DFT results

[r2SCAN meta-GGA] Be6SiO8 (space group Pmn21): lattice thermal conductivity along the a axis at 300 K from the Boltzmann transport equation with r2SCAN = 74.16 W/m·K, component of the lattice thermal conductivity tensor along b at 300 K (DFT-r2SCAN, BTE) = 55.30 W/m·K, c-axis phonon thermal conductivity κph at T = 300 K (Boltzmann transport equation, r²SCAN meta-GGA) = 108.01 W/m·K, κ-weighted median phonon MFP (r2SCAN, BTE, 300 K) = 147.4 nm, lattice contribution to the thermal conductivity at 300 K (directional average, single isotope per element, r2SCAN + BTE) = 81.94 W/m·K, four-phonon contribution to the total scattering rate of heat-carrying phonons at 300 K (BTE, r2SCAN) = 2.0 %
[r2SCAN meta-GGA] Cs2Li2HfO4 (space group Cmce): lattice thermal conductivity along the a axis at 300 K from the Boltzmann transport equation with r2SCAN = 0.81 W/m·K, component of the lattice thermal conductivity tensor along b at 300 K (DFT-r2SCAN, BTE) = 0.59 W/m·K, c-axis phonon thermal conductivity κph at T = 300 K (Boltzmann transport equation, r²SCAN meta-GGA) = 0.61 W/m·K, κ-weighted median phonon MFP (r2SCAN, BTE, 300 K) = 1.3 nm, lattice contribution to the thermal conductivity at 300 K (directional average, single isotope per element, r2SCAN + BTE) = 0.68 W/m·K, four-phonon contribution to the total scattering rate of heat-carrying phonons at 300 K (BTE, r2SCAN) = 23.0 %
[r²SCAN+rVV10] Cs4ZnBeSn2Te8 (space group Cc): lattice thermal conductivity along the a axis at 300 K from the Boltzmann transport equation with r2SCAN = 0.35 W/m·K, component of the lattice thermal conductivity tensor along b at 300 K (DFT-r2SCAN, BTE) = 0.34 W/m·K, c-axis phonon thermal conductivity κph at T = 300 K (Boltzmann transport equation, r²SCAN meta-GGA) = 0.20 W/m·K, κ-weighted median phonon MFP (r2SCAN, BTE, 300 K) = 14.2 nm, lattice contribution to the thermal conductivity at 300 K (directional average, single isotope per element, r2SCAN + BTE) = 0.29 W/m·K, four-phonon contribution to the total scattering rate of heat-carrying phonons at 300 K (BTE, r2SCAN) = 20.1 %
[r²SCAN+rVV10] Zr2Co2SnTe (space group Pmc21) (remark: without scattering by electrons or spins; metallic, and in good metals electrons carry most of the heat; the lattice part leaves out scattering by electrons, so may be too high): lattice thermal conductivity along the a axis at 300 K from the Boltzmann transport equation with r2SCAN = 4.24 W/m·K, component of the lattice thermal conductivity tensor along b at 300 K (DFT-r2SCAN, BTE) = 3.99 W/m·K, c-axis phonon thermal conductivity κph at T = 300 K (Boltzmann transport equation, r²SCAN meta-GGA) = 4.28 W/m·K, lattice contribution to the thermal conductivity at 300 K (directional average, single isotope per element, r2SCAN + BTE) = 4.21 W/m·K, lattice thermal conductivity along the most conductive direction at 300 K (BTE, r2SCAN) = 4.28 W/m·K
[r2SCAN meta-GGA] Al4Si3O12 (space group Pnma): lattice thermal conductivity along the a axis at 300 K from the Boltzmann transport equation with r2SCAN = 7.18 W/m·K, component of the lattice thermal conductivity tensor along b at 300 K (DFT-r2SCAN, BTE) = 5.11 W/m·K, c-axis phonon thermal conductivity κph at T = 300 K (Boltzmann transport equation, r²SCAN meta-GGA) = 4.32 W/m·K, κ-weighted median phonon MFP (r2SCAN, BTE, 300 K) = 19.3 nm, lattice contribution to the thermal conductivity at 300 K (directional average, single isotope per element, r2SCAN + BTE) = 5.64 W/m·K, four-phonon contribution to the total scattering rate of heat-carrying phonons at 300 K (BTE, r2SCAN) = 5.1 %
[r2SCAN meta-GGA] BaSrHgGe (space group Imma) (remark: without scattering by electrons; metallic, and in good metals electrons carry most of the heat; the lattice part leaves out scattering by electrons, so may be too high): lattice thermal conductivity along the a axis at 300 K from the Boltzmann transport equation with r2SCAN = 1.51 W/m·K, component of the lattice thermal conductivity tensor along b at 300 K (DFT-r2SCAN, BTE) = 1.63 W/m·K, c-axis phonon thermal conductivity κph at T = 300 K (Boltzmann transport equation, r²SCAN meta-GGA) = 0.42 W/m·K, lattice contribution to the thermal conductivity at 300 K (directional average, single isotope per element, r2SCAN + BTE) = 1.20 W/m·K, lattice thermal conductivity along the most conductive direction at 300 K (BTE, r2SCAN) = 1.63 W/m·K
[r²SCAN+rVV10] MgCdSn2P4 (space group I-4): lattice thermal conductivity along the a axis at 300 K from the Boltzmann transport equation with r2SCAN = 14.57 W/m·K, component of the lattice thermal conductivity tensor along b at 300 K (DFT-r2SCAN, BTE) = 14.57 W/m·K, c-axis phonon thermal conductivity κph at T = 300 K (Boltzmann transport equation, r²SCAN meta-GGA) = 14.57 W/m·K, κ-weighted median phonon MFP (r2SCAN, BTE, 300 K) = 314.8 nm, lattice contribution to the thermal conductivity at 300 K (directional average, single isotope per element, r2SCAN + BTE) = 15.33 W/m·K, four-phonon contribution to the total scattering rate of heat-carrying phonons at 300 K (BTE, r2SCAN) = 14.6 %
[r2SCAN meta-GGA] YAsO4 (space group P21/c): lattice thermal conductivity along the a axis at 300 K from the Boltzmann transport equation with r2SCAN = 3.10 W/m·K, component of the lattice thermal conductivity tensor along b at 300 K (DFT-r2SCAN, BTE) = 3.01 W/m·K, c-axis phonon thermal conductivity κph at T = 300 K (Boltzmann transport equation, r²SCAN meta-GGA) = 3.34 W/m·K, κ-weighted median phonon MFP (r2SCAN, BTE, 300 K) = 11.3 nm, lattice contribution to the thermal conductivity at 300 K (directional average, single isotope per element, r2SCAN + BTE) = 3.15 W/m·K, four-phonon contribution to the total scattering rate of heat-carrying phonons at 300 K (BTE, r2SCAN) = 7.0 %
[r²SCAN+rVV10] Sr2CaP2 (space group Cmc21): lattice thermal conductivity along the a axis at 300 K from the Boltzmann transport equation with r2SCAN = 2.36 W/m·K, component of the lattice thermal conductivity tensor along b at 300 K (DFT-r2SCAN, BTE) = 1.76 W/m·K, c-axis phonon thermal conductivity κph at T = 300 K (Boltzmann transport equation, r²SCAN meta-GGA) = 1.80 W/m·K, κ-weighted median phonon MFP (r2SCAN, BTE, 300 K) = 41.0 nm, lattice contribution to the thermal conductivity at 300 K (directional average, single isotope per element, r2SCAN + BTE) = 1.98 W/m·K, four-phonon contribution to the total scattering rate of heat-carrying phonons at 300 K (BTE, r2SCAN) = 4.8 %
[r2SCAN meta-GGA] marcasite-type OsSb2: lattice thermal conductivity along the a axis at 300 K from the Boltzmann transport equation with r2SCAN = 25.03 W/m·K, component of the lattice thermal conductivity tensor along b at 300 K (DFT-r2SCAN, BTE) = 26.89 W/m·K, c-axis phonon thermal conductivity κph at T = 300 K (Boltzmann transport equation, r²SCAN meta-GGA) = 24.55 W/m·K, κ-weighted median phonon MFP (r2SCAN, BTE, 300 K) = 62.7 nm, lattice contribution to the thermal conductivity at 300 K (directional average, single isotope per element, r2SCAN + BTE) = 26.38 W/m·K, r2SCAN four-phonon scattering fraction for heat-carrying modes at 300 K = 6 %
[r²SCAN+rVV10] InSbS (space group C2/m): lattice thermal conductivity along the a axis at 300 K from the Boltzmann transport equation with r2SCAN = 1.69 W/m·K, component of the lattice thermal conductivity tensor along b at 300 K (DFT-r2SCAN, BTE) = 9.76 W/m·K, c-axis phonon thermal conductivity κph at T = 300 K (Boltzmann transport equation, r²SCAN meta-GGA) = 2.80 W/m·K, κ-weighted median phonon MFP (r2SCAN, BTE, 300 K) = 39.4 nm, lattice contribution to the thermal conductivity at 300 K (directional average, single isotope per element, r2SCAN + BTE) = 4.64 W/m·K, four-phonon contribution to the total scattering rate of heat-carrying phonons at 300 K (BTE, r2SCAN) = 11.0 %
[r²SCAN+rVV10] CdGa2GeAs4 (space group I-4) (remark: without scattering by electrons): lattice thermal conductivity along the a axis at 300 K from the Boltzmann transport equation with r2SCAN = 12.56 W/m·K, component of the lattice thermal conductivity tensor along b at 300 K (DFT-r2SCAN, BTE) = 12.56 W/m·K, c-axis phonon thermal conductivity κph at T = 300 K (Boltzmann transport equation, r²SCAN meta-GGA) = 11.08 W/m·K, lattice contribution to the thermal conductivity at 300 K (directional average, single isotope per element, r2SCAN + BTE) = 12.28 W/m·K, lattice thermal conductivity along the most conductive direction at 300 K (BTE, r2SCAN) = 12.56 W/m·K
[r²SCAN+rVV10] In2VTe4 (space group P-3m1) (remark: without scattering by spins): lattice thermal conductivity along the a axis at 300 K from the Boltzmann transport equation with r2SCAN = 8.14 W/m·K, component of the lattice thermal conductivity tensor along b at 300 K (DFT-r2SCAN, BTE) = 8.14 W/m·K, c-axis phonon thermal conductivity κph at T = 300 K (Boltzmann transport equation, r²SCAN meta-GGA) = 1.13 W/m·K, lattice contribution to the thermal conductivity at 300 K (directional average, single isotope per element, r2SCAN + BTE) = 5.89 W/m·K, lattice thermal conductivity along the most conductive direction at 300 K (BTE, r2SCAN) = 8.14 W/m·K
[r2SCAN meta-GGA] CrWO4 (space group P-1) (remark: without scattering by spins): lattice thermal conductivity along the a axis at 300 K from the Boltzmann transport equation with r2SCAN = 21.61 W/m·K, component of the lattice thermal conductivity tensor along b at 300 K (DFT-r2SCAN, BTE) = 24.71 W/m·K, c-axis phonon thermal conductivity κph at T = 300 K (Boltzmann transport equation, r²SCAN meta-GGA) = 24.97 W/m·K, lattice contribution to the thermal conductivity at 300 K (directional average, single isotope per element, r2SCAN + BTE) = 24.03 W/m·K, lattice thermal conductivity along the most conductive direction at 300 K (BTE, r2SCAN) = 26.03 W/m·K
[r2SCAN meta-GGA] GaP3N6 (space group Fdd2): lattice thermal conductivity along the a axis at 300 K from the Boltzmann transport equation with r2SCAN = 21.11 W/m·K, component of the lattice thermal conductivity tensor along b at 300 K (DFT-r2SCAN, BTE) = 15.54 W/m·K, c-axis phonon thermal conductivity κph at T = 300 K (Boltzmann transport equation, r²SCAN meta-GGA) = 28.13 W/m·K, κ-weighted median phonon MFP (r2SCAN, BTE, 300 K) = 131.9 nm, lattice contribution to the thermal conductivity at 300 K (directional average, single isotope per element, r2SCAN + BTE) = 21.88 W/m·K, four-phonon contribution to the total scattering rate of heat-carrying phonons at 300 K (BTE, r2SCAN) = 3.9 %
[r²SCAN+rVV10] In2TeS4 (space group I4/m): lattice thermal conductivity along the a axis at 300 K from the Boltzmann transport equation with r2SCAN = 3.98 W/m·K, component of the lattice thermal conductivity tensor along b at 300 K (DFT-r2SCAN, BTE) = 3.98 W/m·K, c-axis phonon thermal conductivity κph at T = 300 K (Boltzmann transport equation, r²SCAN meta-GGA) = 4.57 W/m·K, κ-weighted median phonon MFP (r2SCAN, BTE, 300 K) = 50.6 nm, lattice contribution to the thermal conductivity at 300 K (directional average, single isotope per element, r2SCAN + BTE) = 4.21 W/m·K, four-phonon contribution to the total scattering rate of heat-carrying phonons at 300 K (BTE, r2SCAN) = 9.0 %